Computed values

NbSiC2, (11-20) film, about 8 Å thick, with Ta for the outermost Nb; r²SCAN; E_vac − E_F 4.14 eV
SnFe3(0001) slab [#194], 4.3 Å film; GGA-PBEsol; E_vac − E_F 4.59 eV